MnMoN2 (space group Pbcm) was studied in DFT-r2SCAN, where its E_above_hull equals 11 meV atom⁻¹, its E_coh equals 5.24 eV atom⁻¹ and its density equals 7.39 g/cc.